Calculated properties

formula	symmetry	system	functional	remark	⁴⁵Sc isotropic hfc constant [MHz]	axial anisotropic part b of the scandium-45 hyperfine tensor (A∥ = a + 2b) [MHz]
4H-SiC	P6_3mc	complex of a substitutional Sc impurity at the Si site and a substitutional vanadium impurity at the Si site, 4H polytype, charge +1, spin 1/2, on the quasi-cubic site of Si and the quasi-cubic site of Si, about C1 symmetry, nucleus: Sc with 5 C at 2.08 to 2.94 Å, part of the defect, 2.17 Å from the atom with the most spin	DD-PBE0 on HSE06 geometries	transition-metal guests' couplings missed their lab check	46.4	28.0